Calculations on TiNbC2 (Pmm2) (on the lattice of WNbC2) with optB86b-vdW yield a theoretical band gap Eg of 0.00 eV.
Calculations on Hf3SSe2Te3 (P3m1) (-3% biaxial strain in the (0001) plane) with r2SCAN+D3(BJ) yield a N(E) within ~0.2 eV of EF of 0.219 states/eV per atom and a mean in-plane stress (negative in compression) of -3.789 GPa.
With LDA, we obtain for InAl2PAs2 (#119) (at 1 GPa) a mean atomic volume of 22.7 Å^3/atom.
With HISS, we obtain for C15 TaV2 (Fd-3m) (-3% uniaxial strain along [110], other dimensions held) a N(E) within ~0.2 eV of EF of 0.923 states/eV per atom, an E_strained − E_unstrained of 10.11 meV per atom and a tension-positive uniaxial stress of -8.278 GPa.
With HISS, we obtain for Ta4N3 (#139) a theoretical band gap Eg of 0.00 eV.
Calculations on Si3P4 (#227) with PBEsol+D3(BJ) yield a theoretical band gap Eg of 0.00 eV.
Calculations on WMnO4 (#65) with HSE06 (remark: doubtful) yield a theoretical band gap Eg of 1.28 eV.
With PET-OMAD-S (machine-learned potential), we obtain for YPd2Al (#194) (at 12 GPa) a lowest zone-centre optic mode frequency (negative when imaginary) of 91.10 cm-1.
With PBEsol, we obtain for Cd3Zn2Se3STe (Cm) (+1% uniaxial strain along [010]) an E_strained − E_unstrained of 0.434 meV per atom and a tension-positive uniaxial stress of 0.535 GPa.
Calculations on Cu2HgIn2Se3S2 (#8) with LDA yield a mean atomic volume of 23.0 Å^3/atom.
With PBEsol, we obtain for MgY2F8 (#12) (+3% uniaxial strain along [010]) an E_strained − E_unstrained of 6.242 meV per atom and a tension-positive uniaxial stress of 5.128 GPa.
Calculations on PdPt5Cu2 (I4/mmm) with PBEsol yield a lowest zone-centre optic mode frequency (negative when imaginary) of 73.31 cm-1.
With LDA, we obtain for Ti2NiAg (P4mm) a formation energy from the elements of -0.20 eV atom⁻¹.
With HSE06, we obtain for ordered Cs1.5Rb0.5AuP (#6) (+3% biaxial strain in the (001) plane, other dimensions held) a theoretical direct band gap of 1.421 eV.
Calculations on Fe2Zn3 (#164) with r2SCAN yield a formation energy from the elements of 0.20 eV atom⁻¹.
Calculations on CaMg2Sb2 (P-3m1) (at 2 GPa) with HSE06@PBE yield a theoretical band gap Eg of 1.24 eV.